Computed values

Within PBEsol, ZrMoN2 [P-6m2] is found to have a DOS within ~0.2 eV of EF of 0.408 states/eV per atom and an avg. Fermi velocity vF of 4.678 10⁵ m/s.

Within revTPSS, HfWSe8 [P422] is found to have a DOS within ~0.2 eV of EF of 0.284 states/eV per atom.

Within PBE, AlZr [P-6m2] is found to have a DOS within ~0.2 eV of EF of 1.167 states/eV per atom.

Within r2SCAN, D022 NbAl3 [I4/mmm] (under uniaxial strain of +1.2% in the [001] direction) is found to have a DOS within ~0.2 eV of EF of 0.118 states/eV per atom, an E(ε) − E(0) of 1.893 meV atom⁻¹ and a uniaxial normal stress (compression negative) of 3.288 GPa.